Crystal  System  Theory  Remark  (φn^top − φn^bottom)/e at zero displacement field [V]
polar Pca2_1 Hf₀.₅Zr₀.₅O₂(001) slab between the Ti faces of two TiN(111) electrodes shorted together  8 cation planes thick, ordered alloy, rock-salt TiN strained to fit the film, abrupt single-domain model, polarization counted from cubic fluorite, with La in place of all the outermost cations and 1/2 O removed for each outermost cation at its top interface  LDA on r2SCAN+rVV10 geometries  not checked against measurements; sensitive to spin; such voltages were far off in lab checks, mostly with the wrong sign  0.81
polar Pca2_1 HfO₂(001) slab between the Ti faces of two TiN(111) electrodes shorted together  8 cation planes thick, rock-salt TiN strained to fit the film, abrupt single-domain model, polarization counted from cubic fluorite, with 1/2 O added for each outermost cation at its top interface  RPBE on r2SCAN+rVV10 geometries  not checked against measurements; such voltages were far off in lab checks, mostly with the wrong sign  -0.24
a shorted capacitor of wurtzite AlN (0001) between Ru(0001) electrodes  8 cation planes thick, hcp Ru strained to fit the film, abrupt single-domain model, with 1/3 N removed for each outermost cation at its top interface  r2SCAN+rVV10  not checked against measurements; such voltages were far off in lab checks, mostly with the wrong sign  -1.69
orthorhombic (Pca2_1) HfO₂(111) ferroelectric capacitor with Ru(0001) electrodes at zero bias  6 cation planes thick, hcp Ru strained to fit the film, abrupt single-domain model, polarization counted from cubic fluorite, with 1/2 N added for each outermost cation at its top interface  LDA on r2SCAN+rVV10 geometries  not checked against measurements; such voltages were far off in lab checks, mostly with the wrong sign  0.23
wurtzite-phase AlN(0001) layer between two platinum (111) contacts held at the same potential  8 cation planes thick, fcc Pt strained to fit the film, single domain, with 1/3 F added for each outermost cation at its top interface  PBEsol on r2SCAN+rVV10 geometries  not checked against measurements; an electrode reconstructed; an interface reacted; such voltages were far off in lab checks, mostly with the wrong sign  -0.47
(001)-oriented ferroelectric PbZr₀.₅Ti₀.₅O₃ film (P4mm) sandwiched between short-circuited nickel-terminated NiAl(001) electrodes  16 cation planes thick, ending in (Zr,Ti)O2 below and PbO above, ordered alloy, CsCl-type NiAl strained to fit the film, abrupt single-domain model  r2SCAN+rVV10  not checked against measurements; carriers spilled into the film in r2SCAN+rVV10, so barriers and fields reflect a pinned band edge, not the interface; such voltages were far off in lab checks, mostly with the wrong sign  0.66
orthorhombic (Pca2_1) HfO₂(001) ferroelectric capacitor with Mo(110) electrodes at zero bias  8 cation planes thick, bcc Mo strained to fit the film, abrupt single-domain model, polarization counted from cubic fluorite, with 1 O removed for each outermost cation at its top interface  PBEsol on r2SCAN+rVV10 geometries  not checked against measurements; such voltages were far off in lab checks, mostly with the wrong sign  -0.84
orthorhombic (Pca2_1) HfO₂(001) ferroelectric capacitor with W(110) electrodes at zero bias  8 cation planes thick, bcc W strained to fit the film, abrupt single-domain model, polarization counted from cubic fluorite, with 1/2 N added for each outermost cation at its top interface  PBEsol on r2SCAN+rVV10 geometries  not checked against measurements; such voltages were far off in lab checks, mostly with the wrong sign  -0.09
shorted parallel-plate capacitor made of (0001)-oriented WZ Al₀.₆₇Sc₀.₃₃N and (111)-oriented, titanium-terminated TiN electrodes  8 cation planes thick, ordered alloy with zigzag chains of the rarer cation, rock-salt TiN strained to fit the film, abrupt single-domain model, with Sc in place of all the outermost cations at its top interface  TASK on r2SCAN+rVV10 geometries  not checked against measurements; the electrode is strained by up to 5.6%; carriers spilled into the film in r2SCAN+rVV10, so barriers and fields reflect a pinned band edge, not the interface; such voltages were far off in lab checks, mostly with the wrong sign  -0.79
orthorhombic (Pca2_1) ZrO₂(001) ferroelectric capacitor with Mo(110) electrodes at zero bias  8 cation planes thick, bcc Mo strained to fit the film, abrupt single-domain model, polarization counted from cubic fluorite, with 1/2 O removed and 1/2 F added for each outermost cation at its top interface  r2SCAN+rVV10  not checked against measurements; such voltages were far off in lab checks, mostly with the wrong sign  0.06